the gas-phase dissociation Rh(iPr-amd)(C2H4) → Rh(C2H4) + iPr-amd, iPr-amd: N,N'-diisopropylacetamidinato | B2GP-PLYP-D3(BJ)//ωB97X-D3(BJ) (remark: not checked against measurements) | BDE at 0 K: 3.45 eV
the gas-phase dissociation WCl5(thf) → WCl4(thf) + Cl, thf: tetrahydrofuran | PBE0-D3(BJ)//ωB97X-D3(BJ) (remark: not checked against measurements) | BDE at 0 K: 2.83 eV